Calculated properties

| Compound | Space group | Case | Functional | Remark | Result |
|---|---|---|---|---|---|
| AlN(10-10), with one NH2 on each top Al and one H on each top N | - | reaction N-AlH2(NMe3)* + NH3 → N-AlH(NH2)(NMe3)* + H2 (co-reactant's ligand exchange; following N-H* + AlH3(NMe3) → N-AlH2(NMe3)* + H2; the grafted Al is bonded to one N and two NH2 of the surface), 0.93 nm² cell | r2SCAN+rVV10 | other bonds change too | reaction zero-point energy change ΔZPE (infinitely separated reactants to infinitely separated products) -0.16 eV |
| clean (111) surface of aluminum | - | Al atom (in C4H10AlO; bonded to O and C, and to 2 Al of the surface) of the adsorbed product of the step AlMe2(OiPr) → AlMe(OiPr)* + Me*, θ = 0.91 nm⁻² | PBEsol ΔSCF on r2SCAN+rVV10 geometries | its lab check passed, but had no case like this; the product may have lower forms | Al 2p3/2 binding energy (referenced to the Fermi level, calibrated to one measured line) 73.01 eV; Al 2p3/2 binding energy shift relative to the substrate peak 0.37 eV |
| cubic InP | F-43m | vacancy–Si complex (Vac_In–Si_In), charge -1, C1 symmetry, local vibrational mode: the 2nd highest of 7 | DFT-r2SCAN | - | kinetic energy distribution (KED) fraction for the Si atom in the defect 0.56; kinetic energy fraction of the mode localized on a P neighbor at 2.32 Å from the defect Si 0.20; kinetic energy fraction of the mode localized on the larger contributor of the 2 P neighbors at 2.34 Å from the defect Si 0.11; kinetic energy fraction of the mode localized on the smaller contributor of the 2 P neighbors at 2.34 Å from the defect Si 0.08; angle between ⟨100⟩ and the displacement of the defect Si atom 19 deg |
| amorphous In-Ga-Zn oxide (In:Ga:Zn = 2:3:1) | - | O atom (bonded to 3 Ga; 3.78 Å from the defect) at interstitial H (charge -1; as a hydroxyl; nearest metals Ga at 2.4 Å, Zn at 2.6 Å, In at 2.8 Å, Ga at 3.0 Å and Ga at 3.1 Å) | LAK on r2SCAN geometries | such values missed their lab check; a learned potential made the glass; metals trap two of the electrons, and in HSE06 such forms are almost never as stable as charge +1; includes a lasting rearrangement of the glass | nuclear quadrupole coupling constant C_Q of ¹⁷O 5.15 MHz |
| Co(CH2CHCH2)(CO)3 + HI → CoI(CO)3 + CH3CHCH2 (gas-phase protonolysis) | - | - | transition-state theory with Eckart tunneling on PW6B95-D3(BJ)//ωB97X-D3(BJ) | the same calculation in ωB97M-V missed its lab check on rates; needs a change of spin, so may be far slower; a path in another spin may be far faster | singlet-channel log₁₀[k_∞(100 °C)/(cm³ molecule⁻¹ s⁻¹)] -23.2; singlet-channel log₁₀[k_∞(200 °C)/(cm³ molecule⁻¹ s⁻¹)] -21.2; singlet-channel log₁₀[k_∞(300 °C)/(cm³ molecule⁻¹ s⁻¹)] -19.8; singlet-channel log₁₀[k_∞(400 °C)/(cm³ molecule⁻¹ s⁻¹)] -18.8 |
| Ru | P63/mmc | cleavage through a sheet of Rh on Ru sites in the (0001) plane, 3.95 Rh per nm² or 1 per 4 primitive cells of the plane, neutral cell, cut between atomic planes 2.13 Å apart | RPBE on rescaled r2SCAN geometries | the same calculation in r2SCAN missed its lab check | segregation energy per Rh atom from the bulk to the relaxed fracture surface (negative for an embrittler) -0.35 eV; relative change in relaxed work of separation with respect to the pure crystal -4.4 % |
| ordered Hf0.5Zr0.5O2 | Pc | Cr substituting for Hf (Cr_Hf), overall spin moment 2 μB when the defect charge is 0, 3 μB when it is -1 | DFT-HSE06 | the host also self-traps holes; such energies were too low in their lab check | E_em^vert (h⁺ capture, initial q = -1) 0.51 eV; E_opt (vertical), hole photoionization to the valence band from charge 0 3.02 eV |
| Ge-I | - | Mg substitutional (Mg_Ge), at the measured lattice, charge -2, Td symmetry, local vibrational mode: the only one, 3-fold degenerate | DFT-r2SCAN | the cell may be too small | Δω_harm (²⁴Mg → ²⁶Mg at the defect Mg) -10.5 1/cm |
| polar orthorhombic HfO2 whose cation sites are 3.12% La and 3.12% Y, with 1.56% of the O sites vacant to compensate | - | zero external stress, single Hf30LaYO63 SQS cell, concerted ferroelectric switching by O migration across the cation layers via Pbcm | DFT-PBEsol | the same calculation in r2SCAN+rVV10 missed its lab check; real films switch at far lower fields | intrinsic E_c from the steepest slope of the path (forward) 18.4 MV/cm; homogeneous-switching coercive field from the path's steepest slope, backward 18.5 MV/cm |
| clean (111) surface of platinum | - | C atom (in C2H5; bonded to 2 H and C, and to Pt of the surface; one of 2 alike) of reacted GaEt3 (split into C2H5Ga (on Pt) and 2 × C2H5 (on Pt)), θ = 0.94 nm⁻² | PBEsol ΔSCF on r2SCAN+rVV10 geometries | its lab check passed, but had no case like this; other products may be lower | C 1s binding energy (referenced to the Fermi level, calibrated to one measured line) 283.37 eV |
| intermediate in the aqueous oxidation of the Si-H bond of SiH2(CH3)-H (a cluster model of hydrogen-rich SiC or SiCO) by peracetic acid | - | 3 further explicit waters, etchant at 1 mol/L, multistep oxidation; at this point: adduct | ωB97M-V/SMD//B3LYP-D4 | - | Wiberg bond order between the central Si and the leaving H 0.88; IAO partial charge of the central Si 0.89 e; intrinsic atomic orbital (IAO) charge of the departing hydrogen -0.20 e; Wiberg index of the Si–O bond just formed 0.31 |
| 4H-SiC | - | P–Be complex (P_Si–Be_Si), 4H polytype, charge 0, C1 symmetry, atom: the defect's P, with 4 C as neighbours | DFT-r2SCAN | - | maximum eigenvalue of the atom's 3×3 on-site Hessian block (all other atoms frozen) 32.5 eV/Å²; second-largest eigenvalue of the single-atom Hessian (all other atoms frozen) 30.1 eV/Å²; smallest eigenvalue of the on-site force-constant matrix with all other atoms held fixed 28.1 eV/Å² |
| amorphous indium gallium oxide with an atomic In:Ga ratio of 2:1 | - | O atom (bonded to 2 In and 1 Ga; 3.84 Å from the defect) at an O vacancy (charge 0; the missing O was bonded to 4 In; nearest metals In at 1.8 Å, In at 1.9 Å, In at 2.4 Å, In at 2.5 Å and Ga at 3.5 Å) | DFT-r2SCAN | such values missed their lab check; a learned potential made the glass | nuclear quadrupole coupling constant C_Q of ¹⁷O 4.63 MHz; electric field gradient asymmetry parameter 0.54 |
| Si-N bond-breaking step in wet etching of SiCN (modeled by the SiF3-N(CH3)SiH3 cluster) by liquid water | - | alternative associative route rather than the lowest found, in neat water with 3 additional explicit waters | PBE0-D3(BJ)/SMD//B3LYP-D4 | this method missed its lab check; rough, as a constrained structure stands in for a saddle; the vibrations don't confirm a saddle; a structure keeps a stray imaginary mode; ωB97M-V's Si-N barriers are far below those from measured etch rates | Gibbs free energy barrier at 25 °C (largest rise from the reactants or any preceding minimum) 46.0 kJ mol⁻¹ |
| monoclinic ZrO2 | P21/c | C on O's site next to Cl on O's site, charge -2, spin 1/2, on the O site with 4 Zr at a mean 2.21 Å and the O site with 3 Zr at a mean 2.09 Å, about C1 symmetry | DD-PBE0 on HSE06 geometries | - | N↑ − N↓ summed over all C atoms 0.00 electrons; N↑ − N↓ summed over all Cl atoms 0.01 electrons; N↑ − N↓ summed over all O atoms 0.28 electrons; N↑ − N↓ summed over all Zr atoms 0.70 electrons |
| hydroxylated wurtzite ZnO (10-10) with terminal OH, bridging OH and H2O densities of 3.0, 3.0 and 3.0 nm⁻² respectively | - | reaction O-H* + ZnEt2 → O-ZnEt* + C2H6 (first ligand exchange), slab model with a 1.34 nm² lateral cell | HSE06-D3(BJ)//r2SCAN+rVV10 | not checked against measurements | energy of adsorption before reaction, with negative values for bound states -0.77 eV; E_rxn (separated products vs. separated reactants) -1.54 eV; reaction energy ΔE, separated reactants → separated products, at the most favorable site found -1.78 eV; energy of reaction from isolated reactants to adsorbed products, before any product desorbs -1.80 eV; desorption energy of the volatile product 0.26 eV |
| wurtzite GaN | - | N–As complex (N_i–As_N), overall spin moment 1 μB when the defect charge is 0, 0 μB when it is -1 | DD-r2SCAN | the pair isn't bound at some charges; such values missed their lab check | full width at half maximum of the emission band at 0 K for hole capture at charge -1 0.38 eV |
| Co(iPr-amd)2 adsorbed on Co/Si-terminated CoSi(100) precovered with 5.1 Cl per nm² | - | 1.56 nm² cell, iPr-amd: N,N'-diisopropylacetamidinate | rev-vdW-DF2 | includes a transfer of charge that depends on the cell, and is probably overstated | q_Bader(ads) 0.52 e; work function change upon adsorption, ΔΦ -1.32 eV; highest harmonic vibrational frequency of the adsorbate 3075 1/cm |
| Al(Me-amd)Cl2 adsorbed on Al/Cu-terminated η2-CuAl(001) (axes b < c < a) | - | Me-amd: N,N'-dimethylacetamidinate | optB88-vdW//rev-vdW-DF2 | the same calculation in rev-vdW-DF2 missed its lab check on binding energies | Gibbs adsorption energy within the harmonic approximation at 200 °C and 10 Pa -0.58 eV; Gibbs adsorption energy within the harmonic approximation at 300 °C and 10 Pa -0.26 eV; Gibbs adsorption energy within the harmonic approximation at 400 °C and 10 Pa 0.06 eV |
| F⁻-induced Si–O bond scission in the SiO2 model cluster Si(OH)2F-OSi(OH)3 in water | - | associative pathway, 6 additional explicit waters, etchant concentration 1 mol/L | ωB97M-V/C-PCM//B3LYP-D4 | this method missed its lab check | Gibbs free energy barrier at 25 °C (largest rise from the reactants or any preceding minimum) 59.3 kJ mol⁻¹; log10 k (Eyring, per bond, k in s⁻¹, 25 °C, 1 M etchant) 2.4 |
| SiO2 (amorphous, surface OH: 4.1 nm⁻²) | - | band of the antisymmetric Si-Cl stretch of Cl bonded to Si (one mode per cell) at the reacting site after the step O-H* + Si(nPr)Cl3 → O-Si(nPr)Cl2* + HCl, computational cell 1.5 nm² in area | DFT-PBEsol | such values missed their lab check in r2SCAN+rVV10; one small patch, and a learned potential made the glass; the product may have lower forms | harmonic wavenumber 554 1/cm |
| amorphous multicomponent oxide with In, Ga and Zn cations in a mole ratio of 1:4:1 | - | O atom (bonded to 1 In and 2 Ga; 3.86 Å from the defect) at an O vacancy (charge +2; the missing O was bonded to 3 Ga; nearest metals Ga at 2.4 Å, Ga at 2.8 Å, Ga at 2.9 Å, Ga at 3.2 Å and Ga at 3.3 Å) | HSE06 on r2SCAN geometries | such values missed their lab check; a learned potential made the glass; includes a lasting rearrangement of the glass | nuclear quadrupole coupling constant C_Q of ¹⁷O 3.66 MHz |
| reaction Ir(EtCp)(CO)2* → Ir(CO)2* + (EtCp)* on Ir(111) precovered with 7.4 O per nm² | - | slab area 1.61 × 10⁻¹⁴ cm² per cell | optB88-vdW//rev-vdW-DF2 | the same calculation in rev-vdW-DF2 missed its lab check on clean surfaces' barriers | activation energy (E_a) relative to the adsorbed reactant state 0.38 eV; energy of the activated complex relative to the reactant in the gas phase -1.53 eV; TS energy shift, covered minus clean surface, gas-referenced 1.61 eV |
| clean (111) surface of rhodium | - | band of the antisymmetric C-H stretch of CH3 bonded to Al (2 modes per cell) at the reacting site before the step Cl* + AlMe2* → AlMe2Cl (earlier: AlMe2Cl monomer dissociates at its bond to Cl), computational cell 1.0 nm² in area | DFT-PBEsol | - | average bond length for the stretching mode 1.103 Å |
| amorphous indium gallium oxide with an atomic In:Ga ratio of 1:2 | - | O atom (bonded to 1 In and 3 Ga; 2.68 Å from the defect) at interstitial H (charge -1; as a hydroxyl; nearest metals Ga at 2.4 Å, Ga at 2.4 Å, Ga at 2.5 Å, Ga at 2.7 Å and In at 2.9 Å) | DFT-r2SCAN | not checked against measurements; a learned potential made the glass; metals trap two of the electrons, and in HSE06 such forms are almost never as stable as charge +1; includes a lasting rearrangement of the glass; without the cell's charged background, about 0.2 eV higher per unit of positive charge; with the core hole its sign may differ | initial-state ΔBE(O 1s) vs. the O mean in the defect-free film 0.19 eV; O 1s binding energy shift without final-state effects, relative to the same atom in the absence of the defect 0.25 eV |
| dissociation of adsorbed SiHCl3 into adsorbed SiHCl2 and Cl on the Si/Ti-terminated Ti5Si3(0001) surface | - | - | optB88-vdW//rev-vdW-DF2 | the same calculation in rev-vdW-DF2 missed its lab check; the saddle has no imaginary mode on a rigid slab; the program warned about an electronic state; the barrier may be too low, as DFT didn't follow the whole path; it probably has a faster way to split | energy of the activated complex relative to the reactant in the gas phase -2.56 eV |
| amorphous multicomponent oxide with In, Ga and Zn cations in a mole ratio of 5:1:6 | - | H atom (neighbours Zn at 1.74 Å (which has 3 O), In at 2.00 Å (4 O); nearest O at 2.73 and 2.74 Å) at an O vacancy holding one H (charge +1; as H on metal; the missing O was bonded to 3 In and 1 Zn; nearest metals Zn at 2.0 Å, In at 2.3 Å, In at 2.4 Å, In at 2.8 Å and In at 2.8 Å) | HSE06 on r2SCAN geometries | such values missed their lab check, which had only other elements; a learned potential made the glass | C_Q(²H) 0.033 MHz; electric field gradient asymmetry parameter 0.83 |
| amorphous multicomponent oxide with In, Ga and Zn cations in a mole ratio of 1:1:2 | - | Ga atom (bonded to 4 O; 3.61 Å from the defect) at an O vacancy holding one H (charge -1; as H on metal; the missing O was bonded to 1 In and 3 Zn; nearest metals Zn at 1.7 Å, In at 1.8 Å, Zn at 2.2 Å, Zn at 2.5 Å and Zn at 3.5 Å) | DFT-r2SCAN | not checked against measurements; a learned potential made the glass; it may ionize in a larger cell; metals trap two of the electrons, and in HSE06 such forms are almost never as stable as charge +1; without the cell's charged background, about 0.2 eV higher per unit of positive charge; with the core hole its sign may differ | initial-state ΔBE(Ga 1s) vs. the Ga mean in the defect-free film -0.21 eV; Ga 1s binding energy shift without final-state effects, relative to the same atom in the absence of the defect -0.01 eV |
| polar Pca2₁ phase of HfO2 with 12.5 cat.% Ti | - | (001) film, 0% biaxial strain, one Hf28Ti4O64 SQS, lowest-barrier unconstrained switching path found, 32 f.u. | r2SCAN+rVV10 | not checked against measurements; the path passes a structure below both polar states | ferroelectric switching barrier 32.4 meV per formula unit |
| fluorinated rutile TiO2(110), with 5.2 terminal F and 5.2 bridging F per nm² | - | etch step *TiF + *O + HF(g) + H2O(g) → *TiF-F + *O-H + H2O(g) (HF splitting its H-F bond over TiF and O, with H2O as the proton's relay), 1.15 nm² cell | r2SCAN+rVV10 | sensitive to the slab's thickness; the saddle covers only a later part of the step; the surface is metastable, as it has a lower form | zero-point vibrational energy correction to the barrier from the adsorbed state -0.01 eV; zero-point energy correction to the transition-state energy, relative to the separated reactants 0.15 eV |
| clean (110) surface of molybdenum | - | band of the in-plane vibration of H bonded to three Mo (mixed with the up-and-down vibration of H bonded to three Mo; 2 modes per cell) at the reacting site after the step BH3 → BH2* + H*, computational cell 1.1 nm² in area | DFT-PBEsol | such values missed their lab check in r2SCAN+rVV10; the product may have lower forms | intensity-weighted ⟨ν̃_harm⟩ 819 1/cm |
| PtSe2 under ZrSSe (Se-Zr-S from the bottom), AbC BaC-stacked bilayer | - | sites labeled bottom to top, uppercase for anions and lowercase for cations, strained to the same lattice parameter | HSE06-D3(BJ) on r2SCAN+rVV10 geometries | not checked against measurements | electrostatic potential of the top vacuum region relative to the bottom one 36.7 mV |